First-principles data

crystal; symmetry; system; theory; result
WCu4Al; Cmmm; -; MS-PBEl; calculated energy band gap 0.00 eV
KTlH2Cl4; I422; -; r2SCAN+SOC; hole effective mass (harmonic mean over directions) 0.720 m0
Cd2STe; P-4m2; +1.2% axial strain in the [100] direction; Stillinger-Weber (force field); "E_strain 0.801 meV per atom; uniaxial stress (+ tensile, − compressive) 0.742 GPa"
TiNI; P4/nmm; -; HSE06+D3(BJ); calculated lowest direct bandgap 1.398 eV